We ran GGA-PBEsol on MgZn5Se3Te3 [P3m1] (+2.25% shear strain between [11-20] and [0001]) and found that its lowest optical phonon at the zone centre (negative if imaginary) is 23.34 cm⁻¹.

When HfSn2SiO8 [Cmmm] (+1.5% biaxial strain in the (001) plane) is calculated with HSE06@PBE, the calculated band gap is 3.9 eV.

When Sn2CSe6 [C222] is calculated with GGA-PBEsol, the volume is 33 Å³/atom.

When TiSiC2 [P-6m2] is calculated with r²SCAN, the density of states within about 0.2 eV of the Fermi level is 0.091 states/eV per atom.

We ran GGA-PBEsol on SnSi2Ge3 [P3m1] (at 1 GPa) and found that its density of states within about 0.2 eV of the Fermi level is 0.065 states/eV per atom.

We ran GGA-PBE on ordered Sc0.8Al0.2N [I4/mmm] (+2% uniaxial strain along [100], other dimensions held) and found that its energy relative to the unstrained cell is 5.213 meV/atom and its uniaxial stress, positive in tension is 7.834 GPa.

When Mg2GeSiN4 [Pc] (+0.75% uniaxial strain along [001]) is calculated with SevenNet-l3i5 (machine-learned potential), the volume is 12 Å³/atom.

We ran MS2 on Ge2N2O [Cmc21] (+1% biaxial strain in the (001) plane) and found that its mean electron effective mass is 0.30 m_e.